{"formula": "Zr2RhIr", "sg": "Cmcm", "xc": "r2SCAN", "unscreened plasma energy of free electrons [eV]": 4.07, "least unscreened plasma energy over polarisations [eV]": 2.43, "lowest plasmon [eV]": 13.02, "sunlight absorbed by an opaque piece [%]": 44, "daylight through a 10 nm film [%]": 23, "width of hyperbolic range [eV]": 0.00}
{"formula": "Sc4Rh2PtSn", "sg": "R-3m", "xc": "r2SCAN", "unscreened plasma energy of free electrons [eV]": 3.75, "least unscreened plasma energy over polarisations [eV]": 3.59, "lowest plasmon [eV]": 12.98, "plasmonic quality −ε1/ε2 at 633 nm": 0.31, "sunlight absorbed by an opaque piece [%]": 42, "daylight through a 10 nm film [%]": 51}
{"formula": "NbSb", "sg": "P213", "xc": "r2SCAN", "unscreened plasma energy of free electrons [eV]": 3.26, "lowest plasmon [eV]": 18.89, "sunlight absorbed by an opaque piece [%]": 48, "daylight through a 10 nm film [%]": 24, "mean interband ε2 from 800 to 2500 nm": 30}
{"formula": "SrPdCuSb2", "sg": "P4/nmm", "xc": "r2SCAN", "unscreened plasma energy of free electrons [eV]": 3.99, "least unscreened plasma energy over polarisations [eV]": 2.84, "lowest plasmon [eV]": 13.38, "plasmonic quality −ε1/ε2 at 633 nm": 0.00, "sunlight absorbed by an opaque piece [%]": 47, "daylight through a 10 nm film [%]": 58}
{"formula": "MgHfPdPt", "sg": "F-43m", "xc": "r2SCAN", "unscreened plasma energy of free electrons [eV]": 5.89, "lowest plasmon [eV]": 12.09, "plasmonic quality −ε1/ε2 at 633 nm": 1.0, "sunlight absorbed by an opaque piece [%]": 34, "daylight through a 10 nm film [%]": 55, "mean interband ε2 from 800 to 2500 nm": 42}
{"formula": "Th6RuSn2", "sg": "P-62m", "xc": "r2SCAN", "unscreened plasma energy of free electrons [eV]": 2.69, "least unscreened plasma energy over polarisations [eV]": 2.13, "lowest plasmon [eV]": 13.88, "plasmonic quality −ε1/ε2 at 633 nm": 0.55, "sunlight absorbed by an opaque piece [%]": 33, "daylight through a 10 nm film [%]": 21}
{"formula": "La3GaGe", "sg": "Pmmn", "xc": "r2SCAN", "unscreened plasma energy of free electrons [eV]": 2.11, "least unscreened plasma energy over polarisations [eV]": 1.35, "lowest plasmon [eV]": 12.19, "sunlight absorbed by an opaque piece [%]": 44, "daylight through a 10 nm film [%]": 27, "width of hyperbolic range [eV]": 0.00}
{"formula": "Sr2Pd3AlSn4", "sg": "P-4m2", "xc": "r2SCAN", "unscreened plasma energy of free electrons [eV]": 4.73, "least unscreened plasma energy over polarisations [eV]": 3.52, "lowest plasmon [eV]": 12.24, "plasmonic quality −ε1/ε2 at 633 nm": 0.32, "sunlight absorbed by an opaque piece [%]": 40, "daylight through a 10 nm film [%]": 40}
{"formula": "HfPd3Al2", "sg": "P-3m1", "xc": "r2SCAN", "unscreened plasma energy of free electrons [eV]": 4.26, "least unscreened plasma energy over polarisations [eV]": 3.80, "lowest plasmon [eV]": 15.60, "plasmonic quality −ε1/ε2 at 633 nm": 0.20, "sunlight absorbed by an opaque piece [%]": 42, "daylight through a 10 nm film [%]": 38}
{"formula": "NaAgF5", "sg": "C2/c", "xc": "r2SCAN", "unscreened plasma energy of free electrons [eV]": 2.77, "least unscreened plasma energy over polarisations [eV]": 0.08, "lowest plasmon [eV]": 3.75, "interband onset [eV]": 17.79, "width of clear window above plasmon [eV]": 14.04, "sunlight absorbed by an opaque piece [%]": 62}
{"formula": "LaIr4Sn6", "sg": "I-42m", "xc": "r2SCAN", "unscreened plasma energy of free electrons [eV]": 2.80, "least unscreened plasma energy over polarisations [eV]": 1.33, "lowest plasmon [eV]": 14.96, "sunlight absorbed by an opaque piece [%]": 55, "daylight through a 10 nm film [%]": 22, "width of hyperbolic range [eV]": 0.28}
{"formula": "La3Tl", "sg": "Pm-3m", "xc": "r2SCAN", "unscreened plasma energy of free electrons [eV]": 3.41, "lowest plasmon [eV]": 9.59, "plasmonic quality −ε1/ε2 at 633 nm": 0.48, "sunlight absorbed by an opaque piece [%]": 35, "daylight through a 10 nm film [%]": 21, "mean interband ε2 from 800 to 2500 nm": 45}
{"formula": "Mg3Ni2Ir3B", "sg": "P-62m", "xc": "r2SCAN", "unscreened plasma energy of free electrons [eV]": 4.12, "least unscreened plasma energy over polarisations [eV]": 3.22, "lowest plasmon [eV]": 19.14, "plasmonic quality −ε1/ε2 at 633 nm": 0.01, "sunlight absorbed by an opaque piece [%]": 40, "daylight through a 10 nm film [%]": 24}
{"formula": "BaAg2Zn", "sg": "R-3m", "xc": "r2SCAN", "unscreened plasma energy of free electrons [eV]": 5.03, "least unscreened plasma energy over polarisations [eV]": 3.10, "lowest plasmon [eV]": 7.49, "plasmonic quality −ε1/ε2 at 633 nm": 1.3, "sunlight absorbed by an opaque piece [%]": 31, "daylight through a 10 nm film [%]": 49}
{"formula": "V2Ga3Al4", "sg": "C2/m", "xc": "r2SCAN", "unscreened plasma energy of free electrons [eV]": 2.37, "least unscreened plasma energy over polarisations [eV]": 2.15, "lowest plasmon [eV]": 16.86, "sunlight absorbed by an opaque piece [%]": 44, "daylight through a 10 nm film [%]": 13, "width of hyperbolic range [eV]": 0.00}
{"formula": "La2Ru2Zn15", "sg": "R-3m", "xc": "r2SCAN", "unscreened plasma energy of free electrons [eV]": 2.70, "least unscreened plasma energy over polarisations [eV]": 2.32, "lowest plasmon [eV]": 13.75, "plasmonic quality −ε1/ε2 at 633 nm": 0.45, "sunlight absorbed by an opaque piece [%]": 34, "daylight through a 10 nm film [%]": 21}
{"formula": "SrPtSn2", "sg": "Immm", "xc": "r2SCAN", "unscreened plasma energy of free electrons [eV]": 3.28, "least unscreened plasma energy over polarisations [eV]": 2.09, "lowest plasmon [eV]": 12.44, "plasmonic quality −ε1/ε2 at 633 nm": 0.02, "sunlight absorbed by an opaque piece [%]": 47, "daylight through a 10 nm film [%]": 33}
{"formula": "Sc5RuGa2", "sg": "Pbam", "xc": "r2SCAN", "unscreened plasma energy of free electrons [eV]": 2.32, "least unscreened plasma energy over polarisations [eV]": 2.18, "lowest plasmon [eV]": 13.76, "plasmonic quality −ε1/ε2 at 633 nm": 0.08, "sunlight absorbed by an opaque piece [%]": 44, "daylight through a 10 nm film [%]": 28}
{"formula": "InTaS2", "sg": "P63/mmc", "xc": "r2SCAN", "unscreened plasma energy of free electrons [eV]": 3.99, "least unscreened plasma energy over polarisations [eV]": 2.88, "lowest plasmon [eV]": 19.74, "sunlight absorbed by an opaque piece [%]": 52, "daylight through a 10 nm film [%]": 55, "width of hyperbolic range [eV]": 0.33}
{"formula": "LaMgIn2", "sg": "Cmcm", "xc": "r2SCAN", "unscreened plasma energy of free electrons [eV]": 3.45, "least unscreened plasma energy over polarisations [eV]": 2.97, "lowest plasmon [eV]": 11.34, "plasmonic quality −ε1/ε2 at 633 nm": 0.06, "sunlight absorbed by an opaque piece [%]": 41, "daylight through a 10 nm film [%]": 20}
{"formula": "Hf4Ru3Zn", "sg": "Pmmm", "xc": "r2SCAN", "unscreened plasma energy of free electrons [eV]": 3.36, "least unscreened plasma energy over polarisations [eV]": 2.80, "lowest plasmon [eV]": 15.49, "sunlight absorbed by an opaque piece [%]": 45, "daylight through a 10 nm film [%]": 21, "width of hyperbolic range [eV]": 0.00}
{"formula": "Ba3LaB24", "sg": "P4/mmm", "xc": "r2SCAN", "unscreened plasma energy of free electrons [eV]": 2.79, "least unscreened plasma energy over polarisations [eV]": 1.68, "lowest plasmon [eV]": 1.07, "width of clear window above plasmon [eV]": 0.93, "sunlight absorbed by an opaque piece [%]": 69, "daylight through a 10 nm film [%]": 62}
{"formula": "Zr5Ru4Rh", "sg": "P4/mmm", "xc": "r2SCAN", "unscreened plasma energy of free electrons [eV]": 4.09, "least unscreened plasma energy over polarisations [eV]": 3.86, "lowest plasmon [eV]": 11.64, "sunlight absorbed by an opaque piece [%]": 44, "daylight through a 10 nm film [%]": 26, "width of hyperbolic range [eV]": 0.00}
{"formula": "Ca2Pt3CuAs4", "sg": "P-4m2", "xc": "r2SCAN", "unscreened plasma energy of free electrons [eV]": 4.20, "least unscreened plasma energy over polarisations [eV]": 3.29, "lowest plasmon [eV]": 15.97, "plasmonic quality −ε1/ε2 at 633 nm": 0.57, "sunlight absorbed by an opaque piece [%]": 43, "daylight through a 10 nm film [%]": 48}